First-principles data

According to rev-vdW-DF2//r²SCAN+rVV10, the etch step (*CH2)2(*O)SiF + H(g) → (*CH2)(*O)SiHF + *CH2• (H• breaking the Si-C back bond, from the Si side; CH2 in place of two of the site's O neighbours) on α-cristobalite SiO2(101) with 4.9 Q3 silanols per nm² (1.63 nm² supercell) (remark: r2SCAN+rVV10 missed its lab check on barriers; semilocal DFT tends to lower or remove radicals' barriers) has an activation barrier (from the adsorbed state) of 0.52 eV, a transition-state energy (relative to the separated reactants) of 0.46 eV, a reverse barrier of 0.33 eV and an overall barrier (largest rise from any state to a later one) of 0.52 eV.
According to RPBE//r²SCAN+rVV10, the reaction SnH4(g) → SnH3* + H* (dissociative adsorption) at two neighbouring atoms of a step's edge (bare Si and bare Si) on stepped Si(001)-(2×1) with nonrebonded SB steps, H-terminated except at the reaction site (4.73 nm² supercell) (remark: r2SCAN+rVV10 missed its lab check on barriers; a barrierless path may exist; a spin crossing wasn't calculated; its electronic state is in doubt) has an activation barrier (from the adsorbed state) of 0.05 eV, a transition-state energy (relative to the separated reactants) of 0.25 eV, a reverse barrier of 2.19 eV and an overall barrier (largest rise from any state to a later one) of 0.25 eV.